Calculations on Zr3AuAl3Ge2 (P-62m, No. 189) with DFT (r2SCAN) yield a NN Au–Al separation of 2.61 Å, a NN Al–Ge separation of 2.63 Å and a NN Zr–Au separation of 2.78 Å.